DFT results

DD-PBE0 on HSE06 geometries gives the O-S pair (O_i–S_Si) in diamond cubic elemental silicon (space group Fd-3m, #227) (charge +1, spin 1/2, about C1 symmetry, nucleus: Si with 4 Si at 2.35 to 2.36 Å, 5.75 Å from the atom with the most spin) a spin-up minus spin-down electron count in the atom's Voronoi cell of 0.018 electrons.